Calculated properties

With r²SCAN+rVV10, we obtain for cubic NbC(100) on a zinc-blende BeTe(110) substrate a minimum distance across the interface d_min of 1.72 Å and an interface dipole (ID) of -1.65 eV. Calculations on TiAl(101) on MgF2(101) (rutile structure) with r²SCAN+rVV10 yield a separation between the metal and substrate slabs of 2.24 Å. Calculations on β-PbF2(111) on a trigonal MgI2(0001) substrate with r²SCAN+rVV10 yield a work of separation W_sep of 0.290 J m-2, a minimum distance across the interface d_min of 3.57 Å and an interface dipole (ID) of 0.244 eV. With r²SCAN+rVV10 with HSE06 band edges, we obtain for P63/mmc WSe2(0001) on Pnnm RuSb2(010) a valence band lineup (film measured from the substrate) of 0.162 eV and a conduction band lineup (film measured from the substrate) of 1.06 eV. Calculations on Fm-3m Au(110) on F-43m ZnSe(110) with r²SCAN+rVV10 yield a minimum distance across the interface d_min of 2.55 Å and an interface dipole (ID) of 0.0643 eV. Calculations on MoSe2/MoSSe bilayer with r²SCAN+rVV10 with HSE06 band edges yield a conduction band lineup (top layer measured from the bottom layer) of -0.176 eV. Calculations on rock-salt LiF(100) on a tetragonal BiOCl(001) substrate with r²SCAN+rVV10 yield a work of separation W_sep of 0.242 J m-2, a minimum distance across the interface d_min of 2.88 Å and an interface dipole (ID) of 0.0426 eV. With r2SCAN, we obtain for C4NTa5 (No. 87) an average volume per atom of 11 Å3/atom. With r²SCAN+rVV10 with HSE06 band edges, we obtain for Fm-3m CaF2(111) on P63/mmc GaSe(0001), fit 2 a valence band lineup (film measured from the substrate) of -4.26 eV and a conduction band lineup (film measured from the substrate) of 3.44 eV. Calculations on B7C2Na (No. 123) with r²SCAN+rVV10 yield a magnetization M of 0.0 μB/atom. With r²SCAN+rVV10 with HSE06 band edges, we obtain for hexagonal LaBr3(10-10) grown on hexagonal PrBr3(10-10) (remark: 4f levels left out) a valence band lineup (film measured from the substrate) of -0.0437 eV and a conduction band lineup (film measured from the substrate) of 0.0500 eV. With r²SCAN+rVV10, we obtain for cubic ZrN(100) on a fluorite-type NiSi2(111) substrate a work of separation W_sep of 2.08 J m-2, a minimum distance across the interface d_min of 1.93 Å and a contact potential V_c of -2.46 eV. Calculations on a rock-salt InTe(100) contact to tetragonal ZnF2(100) with r²SCAN+rVV10 with HSE06 band edges (remark: this method failed a lab check: a barrier's change between two metals on one substrate) yield an n-type barrier height of 0.496 eV and a p-type barrier height of 5.66 eV. With r²SCAN+rVV10, we obtain for rock-salt MgO(100) on a zinc-blende ZnTe(110) substrate a work of separation W_sep of 0.250 J m-2, a minimum distance across the interface d_min of 3.23 Å and an interface dipole (ID) of -0.214 eV. With r²SCAN+rVV10 with HSE06 band edges, we obtain for hexagonal WS2(0001) grown on cubic BaSe(100) a valence band lineup (film measured from the substrate) of -0.444 eV and a conduction band lineup (film measured from the substrate) of -1.61 eV. With a dielectric-dependent hybrid + SOC, we obtain for the PbTiO3/CaSnO3 heterojunction, strained to Ba0.5Pb0.5TiO3 (001) (remark: this method failed a lab check: barrier for electrons) a conduction band lineup (second layer measured from the first layer) of 0.698 eV.